Computed values

With r²SCAN, we obtain for Si: silicon with 2 C and 1 F added, structure cf98ac an energy relative to the initial configuration of -0.47 eV. Calculations on polar orthorhombic HfO2 in the +1 charge state with 1 Hf removed and 1 O, 1 Y and 2 H added (configuration 107937) with PBEsol yield an energy relative to the initial configuration of 0.04 eV.